At the GGA-PBE level, C1 Sn7 [P-43m] shows an electronic DOS in a window of about ±0.2 eV centered on the Fermi energy of 0.326 states/eV per atom. According to vdW-DF-cx, Co6PtNi [P4/mmm] has a formation enthalpy of 0.00 eV atom⁻¹. According to PET-OMAD-S (machine-learned potential), zirconium mononitride (ZrN) [P63/mmc] (+1.5% biaxial strain in the (0001) plane) (remark: without LO-TO splitting) has a highest phonon wavenumber at q = 0 (without LO–TO splitting) of 631 1/cm. At the PET-OMat-S (machine-learned potential) level, Nb1 O8 Ti2 V1 [Immm] (-1.6% biaxial strain in the (010) plane) shows an average volume per atom of 10.9 Å³/atom. At the PET-OMat-S (machine-learned potential) level, Al1 N4 Sc3 [Pmmm] shows a B0 of 205 GPa. At the HSE level, anti-CdCl2-type caesium oxide (+1% biaxial strain in the (0001) plane) shows a calculated Eg of 1.89 eV. As measured, unstrained Cs2O (R-3m) has a band gap of 2.0 eV. According to MACE-MPA-0 (machine-learned potential), RhCo [R-3m] has an average volume per atom of 13.0 Å³/atom. According to GGA-PBEsol, O8 Ru1 V3 [Cmmm] (remark: doubtful) has a net spin moment of 0.07 μ_B/atom. According to DFT-LDA, In1 N4 Sc1 Y2 [Cm] (-2.25% uniaxial strain along [100], other dimensions held) has an orientationally averaged effective hole mass (harmonic average) of 0.595 mₑ. According to GGA-PBE, Cd1 O2 Zn1 [P3m1] (-0.75% biaxial strain in the (0001) plane) has an a-axis length of 3.389 Å, a unit-cell parameter c of 17.27 Å, a crystal density of 6.085 g/cm3, an average nearest-neighbor distance ⟨dNN⟩ of 2.054 Å, a minimum first-shell distance around O of 1.962 Å and a first-shell O bond distance (max.) of 2.214 Å. At the GW (G₀W₀@PBE) level, rock-salt BaS [Fm-3m] shows a calculated smallest valence-to-conduction band gap at the same k-point of 3.530 eV. When it is measured, the smallest direct gap is 3.94 eV (NaCl type, single crystal, 2 K, direct gap at X point). According to GGA-PBE, Ag1 Cu1 O2 [C2/m] (-1% biaxial strain in the (001) plane) (remark: doubtful: the result may have an error that comes from the set-up or the analysis) has an out-of-plane strain ε⊥ for the (001) orientation of 1.542 %.